Formula  Symmetry  Case  Theory  Remark  Substitution energy E_sub [eV]
RhPtCu6  P4/mmm  Ni substituting for Rh, 1 in 4  PET-OMat-S (machine-learned potential)  -  -0.07
SrBi2O6  P-31m  Cu substituting for Bi, 1 in 6  SCAN+rVV10  doubtful: it includes the strain energy of another functional's geometry  3.24
SrSn2  No. 164  Ga atom occupying a Sn lattice site, 1 in 18  r2SCAN+rVV10  -  -0.05
Mg3Pd4Al2  No. 164  Ni atom occupying a Pd lattice site (8-fold site), 1 in 16  HSE  -  1.15